reaction Ti(N(CH3)2)2Cl2* → Ti(N(CH3)2)2Cl* + Cl* on Si-terminated C54-TiSi2(111)
functional: optB88-vdW//rev-vdW-DF2
remark: the same calculation in rev-vdW-DF2 missed its lab check
E<sub>a</sub> from the adsorbed reactant: 0.89 eV
apparent activation energy relative to the gas-phase reactant: -0.94 eV

the reaction RhH(PF3)2* → Rh(PF3)2* + H* on Rh(111)
functional: RPBE//rev-vdW-DF2
remark: a bond is so stretched that an adsorbate may be little more than its pieces; a ligand is bound by another atom than usual; the top lies below the separated reactants or products
E<sub>a</sub> from the adsorbed reactant: -0.01 eV